First-principles data

(101) twin grain boundary in MnP-type NiSi decorated with interstitial F atoms, GB solute coverage = 0.99 atoms nm⁻² by r²SCAN + Landauer transport (remark: this method missed its lab check on pure metals' clean boundaries; a lower structure may exist; may not be converged) -> ΔRA relative to the clean boundary 0.28 fΩ m²